We ran MACE-MPA-0 (machine-learned potential) on ZrLaSbO6 in P312, trigonal and found that its elastic constant C44 is 48.79 GPa, its Poisson's ratio (Hill) is 0.313, its polycrystalline longitudinal sound velocity is 5.833 km/s, its polycrystalline shear wave velocity is 3.043 km/s and its Debye temperature from elastic wave velocities is 411.8 K.
We ran PET-OMat-S (machine-learned potential) on Mn2Ti3Hf in P4/mmm, tetragonal and found that its elastic constant C44 is 24.91 GPa, its Poisson's ratio (Hill) is 0.366, its polycrystalline longitudinal sound velocity is 4.720 km/s, its polycrystalline shear wave velocity is 2.169 km/s and its Debye temperature from elastic wave velocities is 292.6 K.
When Ni2PdSc3 in P4/mmm, tetragonal is calculated with PET-OMat-S (machine-learned potential), the elastic constant C44 is 45.40 GPa, the Poisson's ratio (Hill) is 0.344, the polycrystalline longitudinal sound velocity is 5.075 km/s, the polycrystalline shear wave velocity is 2.472 km/s and the Debye temperature from elastic wave velocities is 323.9 K.
We ran GGA-PBEsol on BiSr2SbO6 in R3, rhombohedral and found that its elastic constant C44 is 47.10 GPa, its Γ-point frequency of the computational cell's topmost phonon branch is 645.5 cm-1, its Poisson's ratio (Hill) is 0.324, its polycrystalline longitudinal sound velocity is 4.924 km/s, its polycrystalline shear wave velocity is 2.515 km/s and its Debye temperature from elastic wave velocities is 336.4 K.